formula	case	theory	remark	Arrhenius activation energy of molecular desorption (250 °C) [eV]	log10 of the prefactor of molecular desorption in s⁻¹ (250 °C)	log10 of the rate constant of molecular desorption in s⁻¹ (150 °C)	log10 of the rate constant of molecular desorption in s⁻¹ (250 °C)	log10 of the rate constant of molecular desorption in s⁻¹ (350 °C)
amorphous SiO2 with 4.1 OH per nm²	HfCl4 adsorbed on a full inhibitor layer of (dimethylamino)trimethylsilane (bound by SiMe3(NMe2) + H* → SiC3H9* + C2H7N; 2.8 per nm²), less one molecule per cell,, 1.45 nm² cell	transition-state theory on r2SCAN+rVV10	not checked against measurements; one patch of a glass that a learned potential made; the slab has a lower form; with estimated vibrations	0.92	17.4	6.4	8.5	9.9